Calculated properties

GGA-PBEsol run on AgPt2Sc (I4/mmm), neutral Ag(Pt), periodic cell with 32 atoms finished: DOS within ~0.4 eV of EF = 0.352 states/eV per atom
GGA-PBEsol run on GaZn3Ba3 (P-1), Zr(Ba) (7-fold site), 1 of 12 replaced finished: DOS within ~0.4 eV of EF = 0.812 states/eV per atom
GGA-PBEsol run on Al3Ru2 (I4/mmm), Ni(Al) (next to 9 Al and 5 Ru), 1 of 27 replaced finished: DOS within ~0.4 eV of EF = 0.473 states/eV per atom
GGA-PBEsol run on NbTi4CN4 (R3m), neutral V(Nb), periodic cell with 40 atoms finished: DOS within ~0.4 eV of EF = 0.345 states/eV per atom